gallium-doped ZrO2 in the polar Pca2_1 phase, Ga on 6.25% of cation sites with compensating V_O on 1.56% of O sites, biaxially strained (-1%) (001) film, single Zr30Ga2O63 SQS, coherent polarization reversal through the tetragonal structure; HSE06 on r2SCAN+rVV10 geometries (remark: not checked against measurements; the reversed state isn't stable); barrier to reach the tetragonal phase 9.9 meV per formula unit